Computed values

| Formula | Space group | System | Theory | Remark | Result |
|---|---|---|---|---|---|
| HfTa4Ir5 | P4/mmm, tetragonal | - | HSE06 | - | density of states within about 0.2 eV of the Fermi level 0.600 states/eV per atom |
| Sn2AsTe | P-3m1, trigonal | - | PBEsol | - | density of states within about 0.4 eV of the Fermi level 0.461 states/eV per atom |
| Fe2IrAl3 | P4/mmm | (110) surface, 8.2 Å film | HSE06 | - | theoretical band gap 0.0 eV |
| 4Hb-TaS2 | P6_3/mmc, hexagonal | Li at the Ta position (LiTa) (site 2 of 2), 1 in 12 | r²SCAN+D3(BJ)-ATM | - | density of states within about 0.4 eV of the Fermi level 0.450 states/eV per atom |
| Mo5Ir4Rh | P4/mmm, tetragonal | - | PET-OMAD-S (machine-learned potential) | - | lowest optical phonon at the zone centre (negative if imaginary) 55.01 cm⁻¹ |
| ordered V6Al0.5Ga0.5N | R-3, rhombohedral | - | PBEsol+DMFT | - | largest lasting moment of a d shell in the paramagnet 0.275 μB; largest instantaneous moment of a d shell 1.899 μB; mass enhancement of the quasiparticles 1.377 |
| wolframite-type NiWO4 | - | C at the O position (CO) (next to 2 Ni and 1 W), 1 in 16 | HSE06 | not the ground state | lattice constant a 4.626 Å; lattice constant b 5.698 Å; lattice constant c 4.922 Å; mean distance from the doped site to its 3 nearest neighbours 1.984 Å; change in volume per atom 1.071 % |
| LiAgGa2S4 | I-4 | - | HSE06 | - | energy of formation -0.9 eV per atom |
| GdGa3O6 | C2/m, monoclinic | - | r²SCAN | - | volume 13 Å³ per atom |
| Ti2Se3(10-11) surface | R-3c, rhombohedral | 5.2 Å film | HSEsol | - | theoretical smallest direct gap 0.761 eV |
| SrMgH4 | Cmc2_1, orthorhombic | Ba at the Sr position (BaSr), 1 in 8 | SevenNet-0 (machine-learned potential) | - | substitution energy -0.1 eV |
| Pt2Cu | - | (0001) film, about 13 Å thick, with Pd for the outermost Pt | MS0 | - | work function 5.1 eV |
| 2H-BaNiO3 | P63/mmc | Cd substituting for Ni, 1 in 6 | vdW-DF | doubtful: it includes the strain energy of another functional's geometry | substitution energy 2.9 eV |
| ScSb | P6_3/mmc, hexagonal | neutral Sc-on-Sb antisite (ScSb) (site 2 of 2), 32-atom cell, Sb-rich | r²SCAN | - | defect formation energy 6.9 eV |
| TiPt3 | - | (100) film, about 8 Å thick, with Ir for the outermost Pt | PBEsol | - | work function 4.8 eV |
| SrMgAgAl2 | Imm2, orthorhombic | - | AM05 | - | density of states within about 0.2 eV of the Fermi level 0.511 states/eV per atom |
| TaPt2 | Immm, orthorhombic | - | HSE06 | doubtful: it includes the strain energy of another functional's geometry | energy of formation -0.9 eV per atom |
| Au4In3SnSb4 | Cm, monoclinic | neutral vacant In site (VIn) (next to 4 Au, 3 Sb and 3 Sn), 36-atom cell, from the pure elements | BEEF-vdW | doubtful: it includes the strain energy of another functional's geometry | defect formation energy -0.2 eV |
| ordered CdS0.25Se0.75(010) surface | C2/m, monoclinic | 9.8 Å film | MS0 | - | work function 5.0 eV |
| ordered Ga0.5Al0.5N(010) surface | Pna2_1, orthorhombic | 9.4 Å film | LAK | - | ionization potential 6.1 eV |
| MnFe4 | R-3m, rhombohedral | Cr at the Mn position (CrMn), 1 in 7 | PET-OMat-S (machine-learned potential) | - | substitution energy -0.1 eV |
| FeCo3B4 | Cm, monoclinic | - | r²SCAN | - | density of states within about 0.4 eV of the Fermi level 0.448 states/eV per atom; spin polarisation near the Fermi level -2.81 %; largest spin moment on one atom 1.292 μB |
| BiSbSTe2 | - | 2D form | HSEsol | - | ionization potential 5.7 eV |
| Zn3Al | P4/mmm, tetragonal | Cu at the Zn position (CuZn) (next to 4 Al and 8 Zn), 1 in 24 | PBEsol | - | density of states within about 0.4 eV of the Fermi level 0.294 states/eV per atom |
| Ti3Pd4In2(10-10) surface | P-3m1, trigonal | 7.7 Å film | HSE06 | - | net moment 0.2 μB per atom |
| CdSn3Se4 | R-3m, rhombohedral | - | r²SCAN | - | energy of formation -0.5 eV per atom |
| HfZrMoIr(110) surface | F-43m, cubic | 4.6 Å film | LDA | - | density of states within about 0.2 eV of the Fermi level 1.008 states/eV per atom |
| BaAg2Ge2 | I4/mmm, tetragonal | - | r²SCAN | - | energy of formation -0.4 eV per atom |
| RbMnVBr6 | P312, trigonal | - | PBEsol+DMFT | - | largest lasting moment of a d shell in the paramagnet 4.857 μB; largest instantaneous moment of a d shell 4.871 μB |
| ordered In0.5Al2.5N2As | R3, rhombohedral | B at the Al position (BAl) (site 2 of 3), 1 in 10 | PBEsol | - | substitution energy 2.7 eV |
| CaLa2CBi | P4/mmm, tetragonal | B at the C position (BC), 25% B | BEEF-vdW | - | density of states within about 0.4 eV of the Fermi level 0.593 states/eV per atom |
| FeTi2O5 | P-1 | neutral O vacancy (next to 1 Fe and 3 Ti), 32-atom cell | r²SCAN+rVV10 | - | net spin moment of the cell 0.000 μB; largest spin moment on one atom 3.605 μB |